Computed values

| Crystal | Symmetry | System | Functional | Remark | Result |
|---|---|---|---|---|---|
| AgCu2 | Fd-3m, no. 227 | Au replacing Ag (Au_Ag), on 1 of 8 sublattice sites | rMS-RPBEl | - | density of states within about 0.4 eV of the Fermi level 0.316 states/eV per atom |
| Ag9Ga2Sn16 | I4mm, no. 107 | middle one of the dopant pairs | hybrid DFT (HSE06) | doubtful: it includes the strain energy of another functional's geometry | interaction energy of the pair (negative for attraction) -0.089 eV |
| ordered HfTa0.25Nb0.75N2 | Pm, no. 6 | neutral vacant Hf site (Va_Hf) (site 2 of 4), calculated in a cell of 32 atoms | DFT (r2SCAN) | - | mean outward shift of the defect site's first shell of neighbours 0.073 Å; largest shift of a host atom 0.102 Å |
| Pb5Sn2Se2Te5 | Cm, no. 8 | - | DFT (r2SCAN) | doubtful: the cell may not be fully relaxed | lattice constant c 25.93 Å |
| CuGa2PSe2 | I-4m2 | - | PET-OMAD-S (machine-learned potential) | - | volume 21 Å³ per atom |
| Pd3Se2 | Cmcm, no. 63 | S replacing Se (S_Se) (8-fold site), on 1 of 12 sublattice sites | rev-vdW-DF2 | - | substitution energy 0.0 eV |
| YGe3(110) | Cmcm, no. 63 | 7.8 Å thick | DFT (PBEsol) | - | surface energy 1.2 J/m² |
| Ba2PtCu(11-20) | R3m, no. 160 | 6.7 Å thick | DFT (r2SCAN) | - | surface energy 0.6 J/m² |
| Al2GaTe3 | C2/m | - | DFT (r2SCAN) | - | volume 25 Å³ per atom |
| Ca2Ni(001) | Cmcm, no. 63 | 9.9 Å thick | hybrid DFT (HSE06) | - | calculated band gap 0.0 eV |
| Ag4Au5Cu | P2/m | - | HISS | - | density of states within about 0.4 eV of the Fermi level 0.200 states/eV per atom |
| BaPtZn | P-6m2, no. 187 | - | HISS | - | density of states within about 0.2 eV of the Fermi level 0.320 states/eV per atom; mean Fermi velocity 6.240 10⁵ m/s |
| Y2PtSi | P21/m | - | PET-OMAD-S (machine-learned potential) | - | bulk modulus 94 GPa |
| NbTi5Si6 | Immm, no. 71 | neutral Nb on the Ti site (Nb_Ti) (site 1 of 3), 24-atom supercell, referenced to the pure elements | DFT (PBEsol) | - | formation energy 0.4 eV |
| Fe3Co2Ni7(001) | C2, no. 5 | 18.1 Å thick | DFT (r2SCAN) | doubtful | spin polarisation near the Fermi level -59.69 % |
| TiRhZn | P-3m1, no. 164 | Hf replacing Ti (Hf_Ti), on 1 of 12 sublattice sites | DFT (PBEsol) | - | substitution energy 0.1 eV |